Calculated properties

Compound & Theory & Calculated bandgap [eV] \\
\hline
rocksalt ZrC & LDA (VWN) & 0.00 \\